Calculations on S-doped Σ3 (111)[1-10] symmetric tilt grain boundary of fcc Rh (most stable site, one solute atom per 0.75 nm²) with r2SCAN yield a shortest S-Rh distance from the solute of 2.33 Å, a Bader charge of the S solute of -0.33 e and a Voronoi volume of the S solute of 13.6 Å³.